DFT results

hybrid DFT (HSE06) predicts that Ga5AlN6 (Cmmm, orthorhombic) has a computed energy gap of 2.06 eV.
rev-vdW-DF2 gives Mg3HfTi2Ir3Ga3 (Imm2, orthorhombic) (remark: doubtful) a hole effective mass (harmonic mean over directions) of 0.590 m0.
DFT (r2SCAN) predicts that Ru2CuNi (Pmm2, orthorhombic) has an average DOS within approximately ±0.2 eV of the Fermi level of 0.885 states/eV per atom, an average electron speed at the Fermi level of 3.598 10⁵ m/s, a ħω_p (directional average) of 5.679 eV and a direction-averaged ρλ of 6.760 10⁻¹⁶ Ω m².
r2SCAN+rVV10 gives LaIrGe2Sn (I4mm) a computed energy gap of 0.00 eV.